V6Fe5Ru in Immm / DFT-r2SCAN / magnetization M 0.40 Bohr magnetons per atom
H2 O3 P1 Tl1 in Pna2₁ / DFT-r2SCAN / elastic tensor component C44 9.7 GPa / elastic tensor component C55 9.0 GPa / elastic tensor component C66 7.6 GPa